First-principles data

According to TASK, missing O atom near the interface of amorphous Al2O3 with amorphous InGa3Zn2O8 (0.3 Å into the a-InGa3Zn2O8 from interface 1) (remark: one site in one model; shallow levels aren't counted; includes a wider rearrangement of the stack; a lower structure may be missing) has a q(E_F = E_VBM), a-InGa3Zn2O8 of 2 e and a most stable charge state when E_F lies at the CBM of a-InGa3Zn2O8 of 0.00 e.